Computed values

compound & symmetry & system & theory & result \\
\hline
NbNiB$_2$(101) surface & Pnma & no spin & DFT (r2SCAN) & work function 4.42 eV \\
LaRh$_4$H$_6$ & P$\bar{6}$m2 & - & DFT (r2SCAN) & net moment 0.00 μB/atom \\
RbScF$_4$ & P4/mmm & - & r2SCAN+rVV10 & net moment 0.00 μB/atom \\
ScZr$_3$Fe$_8$ & R3m & - & DFT (r2SCAN) & root-mean-square Fermi velocity 3.47 10⁵ m/s; excess of the majority spin's squared plasma frequency over the minority's 1.9 eV² \\